## amorphous SiO$_{2}$ with an OH coverage of 4.1 nm⁻², etch step (*O)3SiF + HF(g) + H2O(g) → (*O)2SiF2 + *OH + H2O(g) (HF breaking the Si-O back bond, with H2O as the proton's relay), at a site where one Si atom starts bonded to F at 1.59, O at 1.60, O at 1.62, O at 1.63 Å, 1.45 nm² cell
HSE06-D3(BJ)//r2SCAN+rVV10 results
remark: not checked against measurements; one patch of a glass that a learned potential made; one site of one small amorphous model; the reference surface relaxed to a lower form; the surface is metastable, as it has a lower form
joint adsorption energy of both molecules prior to reaction, with negative values for bound states: -1.27 eV
reaction energy from the separated reactants to the separated products: -1.01 eV
minimum ΔE$_{rxn}$ over the sites sampled (separated reactants → separated products): -1.54 eV
energy of the adsorbed products relative to the separated reactants, before desorption: -1.59 eV

## β-Si$_{3}$N$_{4}$(0001) slab capped with 6.0 NH$_{2}$/nm² and 6.0 NH/nm², etch step (*N)SnF3 + HF(g) + H2O(g) → *NH + H2O(g) + SnF4(g) (HF breaking the last Sn-N back bond, with H2O as the proton's relay; once the site has reacted with 2 HF; Sn in place of the reacting Si atom; the site also has a dative bond to *NH; the site also has a dative bond to *NH2), 1.50 nm² cell
HSE06-D3(BJ)//r2SCAN+rVV10 results
remark: not checked against measurements
simultaneous adsorption energy of both reactant molecules (below zero when bound): -1.21 eV
reaction energy from separated reactants to separated products: 1.47 eV
net energy change from separated reactants to separated products at the best site located: 1.34 eV
reaction energy ΔE$_{r}$ (free reactants to adsorbed products, desorption excluded): -1.52 eV
energy to remove the two co-adsorbed product molecules to the gas phase: 2.99 eV

## Si(100)(2×1) with two H atoms per dimer (one on each Si), etch step (*O)2(*SiH)SiF + HF(g) + H2O(g) → (*O)(*SiH)SiF2 + *OH + H2O(g) (HF breaking the Si-O back bond, with H2O as the proton's relay; O inserted in two of its back bonds), 1.18 nm² cell
rev-vdW-DF2//r2SCAN+rVV10 results
remark: not checked against measurements
simultaneous adsorption energy of both reactant molecules (below zero when bound): -0.83 eV
reaction energy from separated reactants to separated products: -0.58 eV
reaction energy ΔE$_{r}$ (free reactants to adsorbed products, desorption excluded): -0.87 eV
energy required to desorb the volatile reaction product: 0.29 eV

## Si$_{0.5}$Ge$_{0.5}$(100)-(2×1), with one H on each dimer atom, etch step (*Ge)(*GeH)(*Si)SiH + H2O(g) + H2O(g) → (*Ge)(*GeH)(*Si)Si(OH) + H2(g) + H2O(g) (H2O replacing H, with a second H2O as the proton's relay), at a site where one Si atom starts bonded to H at 1.49, Si at 2.36, Ge at 2.40, Ge at 2.45 Å, 1.22 nm² cell
ωB97M-V//r2SCAN+rVV10 with a CCSD(T) cluster correction results
remark: not checked against measurements; one random arrangement of the alloy
joint adsorption energy of both molecules prior to reaction, with negative values for bound states: -0.64 eV
reaction energy from the separated reactants to the separated products: -0.55 eV
energy of the adsorbed products relative to the separated reactants, before desorption: -1.06 eV
co-desorption energy of the two gaseous products: 0.51 eV

## hydroxylated tetragonal SrTiO3(001), SrO-ended, with 3.3 OH that bridge two Sr and 3.3 lattice OH per nm², etch step *Sr + *OH + HF(g) + NH3(g) → *Sr-F + H2O(g) + NH3(g) (HF turning OH into H2O, with NH3 as the proton's relay, with its F going to Sr), 1.21 nm² cell
RPBE//r2SCAN+rVV10 results
remark: not checked against measurements; the surface is metastable, as it has a lower form
joint adsorption energy of both molecules prior to reaction, with negative values for bound states: -0.70 eV
reaction energy from the separated reactants to the separated products: -0.82 eV
energy of the adsorbed products relative to the separated reactants, before desorption: -1.36 eV
co-desorption energy of the two gaseous products: 0.54 eV

## amorphous Al2O3 with 7.2 OH per nm², etch step *Al + *OH + HCl(g) + H2O(g) → *Al-Cl + H2O(g) + H2O(g) (HCl turning OH into H2O, with H2O as the proton's relay), 1.11 nm² cell
RPBE//r2SCAN+rVV10 results
remark: not checked against measurements; one patch of a glass that a learned potential made; the surface is metastable, as it has a lower form
joint adsorption energy of both molecules prior to reaction, with negative values for bound states: -0.70 eV

## aminated monoclinic HfO$_{2}$(001) with bridging NH$_{2}$ and OH densities of 3.8 and 3.8 nm⁻², etch step *Hf + *OH + HF(g) + NH3(g) → *Hf-F + H2O(g) + NH3(g) (HF turning OH into H2O, with NH3 as the proton's relay), 1.06 nm² cell
HSE06-D3(BJ)//r2SCAN+rVV10 results
remark: not checked against measurements; the surface is metastable, as it has a lower form
joint adsorption energy of both molecules prior to reaction, with negative values for bound states: -1.75 eV

## Ge(100)-(2×1), with one H on each dimer atom, etch step (*Ge)2(*GeH)GeH + H2O(g) + H2O(g) → (*Ge)(*GeH)GeH(OH) + *GeH + H2O(g) (H2O breaking the Ge-Ge back bond, with a second H2O as the proton's relay), 1.28 nm² cell
HSE06-D3(BJ)//r2SCAN+rVV10 with a ωB97M-V cluster correction results
remark: not checked against measurements
simultaneous adsorption energy of both reactant molecules (below zero when bound): -0.62 eV
reaction energy from separated reactants to separated products: 0.77 eV
reaction energy ΔE$_{r}$ (free reactants to adsorbed products, desorption excluded): 0.37 eV
energy required to desorb the volatile reaction product: 0.40 eV

## 4H-SiC(0001):H (1 H per top Si), etch step (*C)3SiH + H2O(g) + H2O(g) → (*C)3Si(OH) + H2(g) + H2O(g) (H2O replacing H, with a second H2O as the proton's relay), 0.98 nm² cell
rev-vdW-DF2//r2SCAN+rVV10 results
remark: not checked against measurements; on the hexagonally stacked one of this polytype's two terraces
simultaneous adsorption energy of both reactant molecules (below zero when bound): -0.44 eV
reaction energy from separated reactants to separated products: -0.88 eV
reaction energy ΔE$_{r}$ (free reactants to adsorbed products, desorption excluded): -1.17 eV
energy to remove the two co-adsorbed product molecules to the gas phase: 0.29 eV